DFT results

compound  case  theory  remark  Eea relative to the bulk conduction-band edge (positively polarised face) [eV]  electron affinity from the bulk CBM at the negative polar surface [eV]
a free-standing (001) film of 4 cation layers cut from polar orthorhombic (Pca21) Hf0.5Zr0.5O2  polar axis c, Hf and Zr in alternate planes, with 2 H2O taken up on each face per 26 Å² cell  one-shot HSE06 on r2SCAN+rVV10 orbitals and geometries  not checked against measurements; it may have no barrier to the lower form; sensitive to the arrangement of H; only metastable; the k-mesh can miss a band edge  -0.28  0.29
a free-standing (0001) film of 6 cation layers cut from wurtzite (P63mc) ZnO  2×2 cell, with 4 × (Cl⁻ added on the positive face and H⁺ added on the negative face) per 36 Å² cell  r2SCAN+rVV10  not checked against measurements; some molecules are loosely bound and turn easily; sensitive to the arrangement of H; the k-mesh can miss a band edge  6.16  3.02